Calculated properties

r2SCAN+rVV10 predicts that AuBaSbTe3 in P2_1/m, monoclinic has a valence-band separation Ev1 − Ev2 of 0.39 eV.
r2SCAN+rVV10 gives Fr2RbNbTe4 in I-42m a calculated energy gap of 1.44 eV.